Simulation summary

| compound | symmetry | case | method | work function Φ [eV] |
|---|---|---|---|---|
| Ta2Nb5 | - | (0001) surface slab, slab thickness ca. 13 Å, Miller indices {111} in the underlying cubic lattice, Mo substitution at the outermost Ta positions | HISS | 4.2 |
| Ti3Mo2Pt | P4/mmm | (110) surface, 8.9 Å film | DFT (LDA) | 4.3 |
| PdGaF6 | P-1, No. 2 | (010) slab, 3.7 Å slab | DFT-r2SCAN | 9.8 |
| RuCoCu | P-3m1 | (10-10) surface, 6.7 Å film | DFT-PBEsol | 4.7 |